[HSE06] AlZnPS in R3m: theoretical band gap Eg = 1.5 eV
[r2SCAN+rVV10] WO₈P₂ in C2/m: crystal density = 4.65 g/cm³, energy relative to the most stable decomposition products = -13 meV per atom, cohesive energy = 5.77 eV atom⁻¹